Simulation summary

At the r2SCAN+rVV10 on rescaled rev-vdW-DF2 geometries level, Ag in place of one Si atom in the top plane of the Si-terminated C54-TiSi2(111) surface (axes a < b < c, Ag relaxes off the site) (remark: the same calculation in rev-vdW-DF2 missed its lab check on pure metals; the clean surface is partly reconstructed) shows a reaction energy ΔE for host + Ag(s) → Ag-substituted host + Si(s) of 0.89 eV and an energy of the impurity at this site relative to the same kind of site 4.4 Å deep (negative means more stable here) of -1.15 eV.